compound	system	theory	remark	ΔE_ads before reaction (negative if bound) [eV]	reaction energy from the separated reactants to the product [eV]
amorphous SiO2 with 1.4 free OH per nm²	ligand transfer O* + GeF4 → O-GeF3* + F*, which hands F to a top Si atom (originally bonded to 4 O), 1.45 nm² supercell	RPBE//r2SCAN+rVV10	not checked against measurements; one patch of a glass that a learned potential made; the site is in a strained three-membered ring; the surface is metastable, as it has a lower form	0.48	-1.03